Crystal	Symmetry	Case	Theory	IP [eV]
BeSiAsP (010) surface	Cc	terminated by SiAs over BeP, from the bulk band edges	DFT (r2SCAN)	5.5
beta-Cu2V2O7	C2/c	(001) surface, ending in Cu over O, from the bulk band edges	DFT (r2SCAN)	7.0